First-principles data

[HSE06 on r2SCAN geometries] low-density amorphous structure of InGaZnO4 at 5.53 grams per cubic centimetre, Zn atom (neighbours O at 1.87, 1.91, 2.09 and 2.35 Å; H at 1.82 Å; nearest metal Ga at 3.08 Å; 1.82 Å from the defect) at interstitial H (charge 0; as H on metal; nearest metals Zn at 1.8 Å, Zn at 1.8 Å, Zn at 3.4 Å, Zn at 3.4 Å and Ga at 3.5 Å) (remark: a learned potential made the glass; this form is never the stable one in HSE06): net s spin on the atom (in its PAW sphere) = -0.011 electrons, net p spin on the atom (in its PAW sphere) = 0.012 electrons, net d spin on the atom (in its PAW sphere) = 0.055 electrons